DFT results

| crystal | symmetry | theory | states at the Fermi level [per eV per atom] |
|---|---|---|---|
| Sr3Pd4Ge2 | C2/m | r²SCAN | 0.49 |
| CaMg3In9 | C2/m | r²SCAN | 0.39 |
| Mg8Pt2Ge | Immm | r²SCAN | 0.35 |
| Co4InS8 | F-43m | r²SCAN | 0.84 |
| La6Cu5Al | Cmmm | r²SCAN | 0.74 |
| Zr3Pd2In | P4/mmm | r²SCAN | 0.79 |
| Ti4MoBi | C2/m | r²SCAN | 0.54 |
| Y2FeNiC | P4/mmm | r²SCAN | 0.54 |
| Nd2PdGa12 | P4/nbm | r²SCAN | 0.24 |
| Y4BSeS2 | I-4m2 | r²SCAN | 0.24 |
| Ca8N | Fm-3m | r²SCAN | 0.73 |
| Pt3B | P6322 | r²SCAN | 0.32 |
| TaNb2C3 | C2/m | r²SCAN | 0.31 |
| Y6Zn5Ga | Cmmm | r²SCAN | 0.86 |
| Sr3Au9Ga2 | Immm | r²SCAN | 0.34 |
| TaFeNiRu | Pmmm | r²SCAN | 0.47 |
| CoZn3 | I4/mmm | r²SCAN | 0.14 |
| Tb2MgPd2 | P4/mbm | r²SCAN | 0.70 |
| MgAgAs-type YAuPb | - | r²SCAN | 0.034 |
| AuTe2S | P-1 | r2SCAN+rVV10 | 0.32 |
| Ti3Pd2Sn3 | P-62m | r²SCAN | 0.51 |
| Pu2HCl3 | C2/m | r2SCAN+U | 0.72 |
| Mg4PtAu2 | R-3m | r²SCAN | 0.30 |
| Na6IrO6(O2) | P-1 | r²SCAN | 0.28 |